{"formula": "double perovskite Cs2InSbBr6", "case": "-3% biaxial (111) strain at constant perpendicular cell length", "xc": "HSE06", "calculated band gap [eV]": 0.0}
{"formula": "Ag5CuSn2", "sg": "Pmm2", "case": "-3% biaxial strain in the (001) plane", "xc": "PBEsol", "cell length a [Å]": 4.570, "cell length b [Å]": 5.648, "c lattice constant [Å]": 5.333, "D_calc [g cm⁻³]": 10.14, "average nearest-neighbor distance [Å]": 2.800, "shortest Ag–neighbor distance in the first coordination shell [Å]": 2.769}